amorphous SiO2 film surface with an areal OH density of 4.1/nm², reaction [C2H3O2]* + Ru(EtCp)(dmpd) → dmpd* + [C2H3O2]Ru(EtCp)* (Ru(EtCp)(dmpd) = (2,4-dimethylpentadienyl)(ethylcyclopentadienyl)ruthenium) at a full inhibitor layer of acetic acid (bound by AcOH + OH* → C2H3O2* + H2O; 3.4 per nm²), 1.45 nm² cell / optB88-vdW//r²SCAN+rVV10 (remark: not checked against measurements; a higher saddle may lie on the way; from a constrained structure, not a true saddle; one patch of a glass that a learned potential made; the slab has a lower form) / transition-state energy (relative to the separated reactants): 1.89 eV
Ru (0001), bare, reaction RuCpEt(CO)2 → C9H9O2Ru* + H* (by C-H scission; RuCpEt(CO)2 = dicarbonyl(cyclopentadienyl)(ethyl)ruthenium) at a full inhibitor layer of butanethiol (bound by BuSH → C4H9S* + ½ H2; 5.7 per nm²), 1.57 nm² cell / r²SCAN+rVV10 (remark: not checked against measurements; from a constrained structure, not a true saddle; the inhibitors move aside, over an unknown barrier) / transition-state energy (relative to the separated reactants): 4.73 eV / activation barrier (from the adsorbed state): 5.14 eV / shift of the transition-state energy by the inhibitor (inhibited less uninhibited surface, each at its best site): 7.77 eV
NH2/NH-terminated amorphous Si3N4 (4.3 NH2/nm², 4.3 NH/nm²), reaction N-H* + RuCp2 → N-Ru(C5H5)* + CpH (RuCp2 = bis(cyclopentadienyl)ruthenium) at a full inhibitor layer of acetic acid (bound by AcOH + NH2* → C2H3O2* + NH3; 4.3 per nm²), 1.16 nm² cell / ωB97M-V//r²SCAN+rVV10 (remark: not checked against measurements; its edge-sharing tetrahedra may be unusually reactive; one patch of a glass that a learned potential made; the slab has a lower form) / transition-state energy (relative to the separated reactants): 2.76 eV / activation barrier (from the adsorbed state): 3.63 eV / shift of the transition-state energy by the inhibitor (inhibited less uninhibited surface, each at its best site): 0.64 eV / reaction energy (from the separated reactants to the adsorbed products): 1.67 eV / reaction energy (from the separated reactants to the separated products): 3.02 eV
W (110), bare, reaction SiH3(NiPr2) → SiH2(NiPr2)* + H* (SiH3(NiPr2) = (diisopropylamino)silane) at a full inhibitor layer of (dimethylamino)trimethylsilane (bound by SiMe3(NMe2) → SiC5H14N* + ½ H2; 2.0 per nm²), less one molecule per cell,, 1.48 nm² cell / r²SCAN+rVV10 (remark: not checked against measurements) / transition-state energy (relative to the separated reactants): -3.60 eV / activation barrier (from the adsorbed state): 0.04 eV / reaction energy (from the separated reactants to the adsorbed products): -4.00 eV
amorphous Al2O3 with 7.2 OH per nm², reaction Ru(tmm)(CO)3 → Ru(tmm)(CO)2* + CO (Ru(tmm)(CO)3 = tricarbonyl(trimethylenemethane)ruthenium) at a full inhibitor layer of aniline (bound by aniline + OH* → C6H6N* + H2O; 4.5 per nm²), less one molecule per cell,, 1.11 nm² cell / r²SCAN+rVV10 (remark: not checked against measurements; from a constrained structure, not a true saddle; one patch of a glass that a learned potential made; the slab has a lower form) / transition-state energy (relative to the separated reactants): 3.19 eV / activation barrier (from the adsorbed state): 3.71 eV / shift of the transition-state energy by the inhibitor (inhibited less uninhibited surface, each at its best site): 2.40 eV